We ran MS2 on LaYAgZn [F-43m] and found that its volume is 24.9 Å³ per atom.
When ordered K0.5Na1.5Te [P-4m2] (lattice fixed to that of KNa3Se2) is calculated with hybrid DFT (HSE06), the calculated band gap is 3.42 eV.